DFT results

Q: What does r2SCAN's bands fitted to HSE06's (without spin-orbit coupling) give for cubic FNa$_3$Te (No. 221) (temperature: 900, bands: hse06, carriers: holes, doping: 19)?
A: The HSE06 energy gap E$_g$ of the underlying band structure is 3.29 eV.

Q: What does r2SCAN's bands fitted to HSE06's (without spin-orbit coupling) give for tetragonal BeO$_2$Zn (No. 122) (temperature: 300, bands: hse06, carriers: electrons, doping: 18)?
A: The HSE06 energy gap E$_g$ of the underlying band structure is 4.60 eV.